Crystal & Symmetry & Case & Functional & Remark & Ionization energy [eV] \\
\hline
Ti2SnO6 & P-31m & (10-11) surface & r2SCAN+U+rVV10 & - & 7.6 \\
Cd$_{3}$(AsO$_{4}$)$_{2}$ & P2$_{1}$/c & (010) slab & r2SCAN+rVV10 & - & 7.6 \\
Bi$_{2}$Te$_{2}$O$_{5}$(TeO$_{3}$)$_{2}$ & P2$_{1}$/c & (001) slab & r²SCAN & - & 5.6 \\
La$_{4}$PdO$_{8}$ & Cmmm & (110) slab & r2SCAN+U+rVV10 & - & 4.0 \\
Sr$_{3}$Sc$_{2}$O$_{5}$Se & P4/mmm & (001) slab & r²SCAN & - & 5.9 \\
InS & P6$_{3}$/mmc & (0001) slab & r2SCAN+rVV10 & - & 6.4 \\
AgB$_{3}$O$_{5}$ & Pna2$_{1}$ & (100) slab & r²SCAN & - & 7.3 \\
chalcopyrite CuGaSe2 & I-42d & (110) surface & r²SCAN & - & 5.3 \\
BiNbO4 & Cmc21 & (010) surface & r²SCAN & - & 6.9 \\
half-Heusler ZrIrSb & - & (110) slab & r²SCAN & - & 4.2 \\
barytocalcite BaCa(CO$_{3}$)$_{2}$ & - & (012) slab & r2SCAN+rVV10 & - & 5.9 \\
SrCd$_{2}$As$_{2}$ & P$\bar{3}$m1 & (10$\bar{1}$1) slab & r²SCAN & - & 3.9 \\
V2O5 & Pnma & (001) surface & r²SCAN & - & 9.1 \\
ordered SrSe$_{0.25}$S$_{0.75}$ & C2/m & (31$\bar{1}$) slab & r2SCAN+rVV10 & - & 4.8 \\
HoSbTe3 & R-3m & (0001) surface & r2SCAN+rVV10 & 4f levels left out & 6.1 \\
ilmenite-type ZnTiO3 & R-3 & (0001) surface & r2SCAN+rVV10 & - & 6.6 \\